{"formula": "barium strontium sulfide Ba2SrS3", "sg": "P-3m1, no. 164", "case": "(10-10) surface, film thickness 11.4 Å", "xc": "DFT-HSE06", "conduction band minimum below the vacuum level [eV]": 2.1}
{"formula": "ordered In0.5Ga0.5P", "sg": "P3m1, no. 156", "case": "(11-20) surface, film thickness 8.0 Å", "xc": "rev-vdW-DF2", "conduction band minimum below the vacuum level [eV]": 3.9}
{"formula": "ClHOSr", "sg": "P6_3mc, no. 186", "case": "(11-20) surface, film thickness 4.1 Å", "xc": "DFT-r2SCAN", "conduction band minimum below the vacuum level [eV]": 1.5}
{"formula": "AsP", "sg": "P2/m, no. 10", "case": "2D sheet, 1 ML", "xc": "rMGGAC", "conduction band minimum below the vacuum level [eV]": 3.8}
{"formula": "ordered MoSe1.75S0.25", "sg": "R3m, no. 160", "case": "2D sheet, 2L", "xc": "rev-vdW-DF2", "remark": "doubtful", "conduction band minimum below the vacuum level [eV]": 4.1}
{"formula": "cadmium mercury zinc sulfide CdHg2ZnS4", "sg": "P3m1, no. 156", "case": "(11-20) surface, film thickness 8.1 Å", "xc": "r2SCAN+rVV10", "conduction band minimum below the vacuum level [eV]": 4.4}
{"formula": "yttrium iron fluoride YFeF6", "sg": "Fm-3m, no. 225", "case": "(001) surface, film thickness 8.2 Å", "xc": "DFT-HSE06", "conduction band minimum below the vacuum level [eV]": 5.2}
{"formula": "MgCd4Se2Te3", "sg": "R3m", "case": "(11-20) surface, 4.5 Å film", "xc": "DFT-PBEsol", "conduction band minimum below the vacuum level [eV]": 3.6}